(10-10) RbVBr3 surface [P63/mmc], thickness t = 19.0 Å / hybrid DFT (HSE06) / largest spin moment on one atom 2.675 μB
W3Mo2S5Se5 [Cm] / r²SCAN+D3(BJ) / hole mass (harmonic mean over directions) 0.774 m_e
YRh2GaSi [P4/nmm], hafnium replacing yttrium (Hf_Y), 1 of 8 replaced / optB86b-vdW / density of states within about 0.4 eV of the Fermi level 0.472 states/eV per atom
CaIrAl4Si2 [P4/mmm], neutral antisite iridium on the aluminum sublattice (Ir_Al), 32-atom supercell / DFT-PBEsol / density of states within about 0.4 eV of the Fermi level 0.274 states/eV per atom
Cu2GaAl3 [P-4m2], gold replacing copper (Au_Cu), 1 of 8 replaced / BEEF-vdW / density of states within about 0.4 eV of the Fermi level 0.305 states/eV per atom
B8PAs6Sb [Cm], neutral As vacancy (site 4 of 6), 32-atom cell, from the pure elements / hybrid DFT (HSE06) (remark: doubtful: it includes the strain energy of another functional's geometry) / formation energy 6.33 eV
Ba2Sn2S5O [I4/mmm] / AM05 / calculated band gap 0.00 eV
ScZrRuGa [P4mm] / DFT-PBEsol / density of states within about 0.4 eV of the Fermi level 0.416 states/eV per atom
Cu5AgAl9 [C2] / DFT (r2SCAN) / mean distance from Ag to its 12 nearest neighbours 2.728 Å / mean distance from Cu to its 12 nearest neighbours 2.690 Å
Hf2Ta3Si4 [P21/c], neutral Si vacancy (next to 3 Hf, 1 Si and 5 Ta), 36-atom cell / DFT (r2SCAN) / mean outward shift of the defect site's first shell of neighbours -0.032 Å / largest shift of a host atom 0.145 Å
LiGaAs2O7 [C2], neutral gallium self-interstitial (Ga_i), supercell size: 33 atoms, reference: pure elements / hybrid DFT (HSE06) (remark: doubtful: it includes the strain energy of another functional's geometry) / formation energy 2.71 eV
ZrSSe [Pmn21], 2D sheet, layer count 2 / r²SCAN+D3(BJ)-ATM / ionization energy 6.23 eV